compound, symmetry, case, theory, largest shift of a host atom [Å]
TiVI6, P-31m, "point defect C_i[0], 24-atom host supercell", PBE+D3(BJ), 0.892
ScInSi2O7, C2, "neutral In interstitial, 33-atom cell", PBEsol, 0.722
In2GeSiO7, Cm, "point defect V_O[0] (site 5 of 5), 33-atom host supercell", PBEsol, 0.287
benitoite (BaTiSi3O9), -, "point defect Ba_i[0], 28-atom host supercell", r2SCAN, 0.126
rutile TiO2, -, "point defect C_i[0], 24-atom host supercell", PBEsol, 1.433
Ca6MnN5, P63/mcm, "point defect F_i[0], 24-atom host supercell", PBEsol, 0.437
β-Sn3N4, P63/m, "point defect N_i[0], 28-atom host supercell", PBEsol, 2.665
Si2CN4, Aea2, "point defect H_i[0], 28-atom host supercell", PBE, 0.263
beta-GaSe, P63/mmc, "neutral Cu interstitial, 32-atom cell", PBE+D3(BJ), 0.105
rock-salt RbBr, Fm-3m, "point defect Br_i[0], 32-atom host supercell", PBEsol, 0.340
Ti3MoN2, Imm2, "point defect B_i[0], in-plane biaxial strain of -3%, (001)-oriented ({001} in the tetragonal setting), supercell size 30 atoms", PBE, 0.105
ordered LaCl1.5I1.5, Amm2, "point defect O_i[0], 24-atom host supercell", LDA, 0.858
zinc-blende GeC, F-43m, "neutral Li interstitial, 32-atom cell", r2SCAN, 0.079
LiNbO3-type LiTaO3, -, "point defect Li_i[0], 40-atom host supercell", PBEsol, 0.468
Ta2Se, P4/nmm, "point defect B_i[0], 24-atom host supercell", r2SCAN+D3(BJ), 0.358
delta-MoN, P63mc, "point defect O_i[0], 32-atom host supercell", PBE, 0.345
Ga3AlAs4, R3m, "neutral Ga interstitial, 32-atom cell", PBEsol, 0.267
CdS, I-4m2, "point defect S_i[0], biaxially strained by +2% in the (001) plane, cell of 32 atoms", PBE, 1.093
GeSi2N4, I-42d, "point defect O_i[0], 28-atom host supercell", PBEsol, 0.518
ordered Zr0.75Hf0.25O2, Amm2, "point defect Li_i[0], 24-atom host supercell", PBE, 0.271
zinc-blende BeSe, F-43m, "neutral H interstitial, 54-atom cell", PBEsol, 0.515
trigonal Se, P3221, "neutral H interstitial, 27-atom cell", PBEsol, 0.321
Co8Si3Ge, Pm, "neutral N interstitial, 24-atom cell", PBE, 0.382
ordered Hf0.75Ti0.25O2, I-42m, "point defect F_i[0], 24-atom host supercell", PBEsol, 0.890